{"compound": "initially bare amorphous HfO2, after replacing 10.0 O per nm² by 2 F each", "system": "1.20 nm² cell", "method": "RPBE//r2SCAN+rVV10", "remark": "a rebuilt layer, which a real surface needn't reach; one patch of a glass that a learned potential made; the slab may be too thin", "vacuum level offset between the modified and unmodified surfaces (modified minus unmodified), referenced to the bulk-like region of the slab [eV]": 1.77}
{"compound": "Cl-terminated Si(100)-(2×1), one Cl per dimer atom, after substituting F for 5.1 Cl per nm²", "system": "cell area 1.18 nm²", "method": "HSE06//r2SCAN+rVV10", "remark": "r2SCAN+rVV10 missed its lab check on level shifts", "vacuum level offset between the modified and unmodified surfaces (modified minus unmodified), referenced to the bulk-like region of the slab [eV]": 0.40}
{"compound": "1L-MoS2 after adsorption of 2.9 O/nm²", "system": "cell area 1.40 nm²", "method": "RPBE//r2SCAN+rVV10", "remark": "this coverage is unstable against its neighbours, or a lower structure was missed", "vacuum level offset between the modified and unmodified surfaces (modified minus unmodified), referenced to the bulk-like region of the slab [eV]": 1.00}
{"compound": "β-Si3N4 (10-10) facet modified from the bare state by swapping out 2 N for 3 O at a coverage of 0.8 swaps per nm²", "system": "cell area 1.32 nm²", "method": "rev-vdW-DF2//r2SCAN+rVV10", "remark": "a rebuilt layer, which a real surface needn't reach", "vacuum level offset between the modified and unmodified surfaces (modified minus unmodified), referenced to the bulk-like region of the slab [eV]": -0.41}
{"compound": "reconstruction of the fluorinated rutile TiO2 (110) facet with terminally bound and bridging F atoms, after HF adsorption (5.2 molecules nm⁻²)", "system": "cell area 1.15 nm²", "method": "HSE06//r2SCAN+rVV10", "remark": "a rebuilt layer, which a real surface needn't reach; sensitive to the slab's thickness", "vacuum level offset between the modified and unmodified surfaces (modified minus unmodified), referenced to the bulk-like region of the slab [eV]": 0.01}
{"compound": "initially bare InP(110), after adsorbing 4.1 F per nm²", "system": "1.47 nm² cell", "method": "RPBE//r2SCAN+rVV10", "remark": "a rebuilt layer, which a real surface needn't reach; r2SCAN+rVV10 missed its lab check on level shifts", "vacuum level offset between the modified and unmodified surfaces (modified minus unmodified), referenced to the bulk-like region of the slab [eV]": 0.06}
{"compound": "Si0.5Ge0.5(100)-(2×1), with one H on each dimer atom, after replacing 0.8 H per nm² by Br", "system": "cell area 1.23 nm²", "method": "r2SCAN+rVV10", "remark": "one random arrangement of the alloy; this method missed its lab check on level shifts", "vacuum level offset between the modified and unmodified surfaces (modified minus unmodified), referenced to the bulk-like region of the slab [eV]": 0.19}
{"compound": "initially pristine wurtzite-phase ZnO (10-10) after 1 O → 2 F exchange at 3.0 O per nm²", "system": "cell area 1.34 nm²", "method": "RPBE//r2SCAN+rVV10", "vacuum level offset between the modified and unmodified surfaces (modified minus unmodified), referenced to the bulk-like region of the slab [eV]": 0.89}
{"compound": "4H-SiC(0001), with one H on each top Si atom, after adsorbing 2.0 HCl per nm²", "system": "cell area 0.98 nm²", "method": "HSE06//r2SCAN+rVV10", "remark": "a rebuilt layer, which a real surface needn't reach; on the hexagonally stacked one of this polytype's two terraces; r2SCAN+rVV10 missed its lab check on level shifts", "vacuum level offset between the modified and unmodified surfaces (modified minus unmodified), referenced to the bulk-like region of the slab [eV]": 0.23}
{"compound": "reconstructed fluorinated monoclinic ZrO2(-111) surface bearing F, after adsorption of 4.5 HF/nm²", "system": "cell area 1.33 nm²", "method": "HSE06//r2SCAN+rVV10", "remark": "a rebuilt layer, which a real surface needn't reach", "vacuum level offset between the modified and unmodified surfaces (modified minus unmodified), referenced to the bulk-like region of the slab [eV]": -0.30}
{"compound": "hydroxylated MgO (111) facet (initially 13.1 bridging OH/nm²) at a surface uptake of 6.6 HF/nm²", "system": "cell area 0.92 nm²", "method": "rev-vdW-DF2//r2SCAN+rVV10", "remark": "a rebuilt layer, which a real surface needn't reach", "vacuum level offset between the modified and unmodified surfaces (modified minus unmodified), referenced to the bulk-like region of the slab [eV]": 2.01}
{"compound": "initially bare AlN(10-10), after adsorbing 9.7 HBr per nm²", "system": "0.93 nm² cell", "method": "RPBE//r2SCAN+rVV10", "remark": "a rebuilt layer, which a real surface needn't reach", "vacuum level offset between the modified and unmodified surfaces (modified minus unmodified), referenced to the bulk-like region of the slab [eV]": 2.74}
{"compound": "initially clean bixbyite Y2O3(111) after adsorption of 1.5 HCl/nm²", "system": "cell area 1.94 nm²", "method": "r2SCAN+rVV10", "vacuum level offset between the modified and unmodified surfaces (modified minus unmodified), referenced to the bulk-like region of the slab [eV]": 0.20}
{"compound": "rearranged bare (010)-oriented beta-Ga2O3 surface that has adsorbed 10.2 × 10¹⁴ HF molecules/cm²", "system": "cell area 1.37 nm²", "method": "rev-vdW-DF2//r2SCAN+rVV10", "remark": "a rebuilt layer, which a real surface needn't reach", "vacuum level offset between the modified and unmodified surfaces (modified minus unmodified), referenced to the bulk-like region of the slab [eV]": -0.36}
{"compound": "hydroxylated α-Al2O3(0001) with 15.3 bridge-bonded OH per nm², in which 0.7 OH per nm² have been substituted by F", "system": "cell area 1.37 nm²", "method": "RPBE//r2SCAN+rVV10", "vacuum level offset between the modified and unmodified surfaces (modified minus unmodified), referenced to the bulk-like region of the slab [eV]": 0.14}
{"compound": "initially bare amorphous InGaZnO4, after adsorbing 3.4 H per nm²", "system": "1.16 nm² cell", "method": "HSE06//r2SCAN+rVV10", "remark": "a rebuilt layer, which a real surface needn't reach; one patch of a glass that a learned potential made", "vacuum level offset between the modified and unmodified surfaces (modified minus unmodified), referenced to the bulk-like region of the slab [eV]": -0.81}
{"compound": "F-substituted bixbyite In2O3(111) (initially bare, 1.7 O nm⁻² replaced, 2 F for each)", "system": "cell area 1.78 nm²", "method": "r2SCAN+rVV10", "vacuum level offset between the modified and unmodified surfaces (modified minus unmodified), referenced to the bulk-like region of the slab [eV]": 0.42}